TaAg3 (space group Pm-3m); DFT-r2SCAN; formation energy per atom: 0.71 eV atom⁻¹